First-principles data

| compound | case | theory | remark | result |
|---|---|---|---|---|
| bare InAs(110) | surface As atom (bonded to 3 In, and to Si of the adsorbate; 0.4 Å below the adsorbate-free surface's top heavy atom) beside the adsorbed product of the step SiH3(NiPr2) → SiH3* + NiPr2*, coverage 0.64 per nm² | HSE06 ΔSCF on r2SCAN+rVV10 geometries | its lab check passed, but had no case like this; its calibration, in a metal, may not carry over; the product may have lower forms | binding energy Eb of the arsenic 3d5/2 level with respect to the vacuum level of the surface without adsorbates (calibrated to one measured line) 45.75 eV |
| bare In₀.₅Ga₀.₅As(110) surface | surface As atom (bonded to 2 Ga and In, and to Cl of the adsorbate; 0.6 Å below the adsorbate-free surface's top heavy atom) beside reacted Cl2 (split into Cl (on In) and Cl (on As)), coverage 0.69 per nm² | r2SCAN ΔSCF on r2SCAN+rVV10 geometries | its lab check passed, but had no case like this; the alloy is an ordered stand-in; its calibration, in a metal, may not carry over; other products may be lower | binding energy Eb of the arsenic 3d5/2 level with respect to the vacuum level of the surface without adsorbates (calibrated to one measured line) 46.69 eV |
| bare Cu(100) | As atom (bonded to 3 H, and to Cu of the surface) of intact adsorbed AsH3, coverage 0.99 per nm² | RPBE ΔSCF on r2SCAN+rVV10 geometries | its lab check passed, but had no case like this; its calibration, in a metal, may not carry over | As 3d5/2 core-level binding energy (CLBE, Fermi-level reference, aligned to one measured peak) 42.77 eV |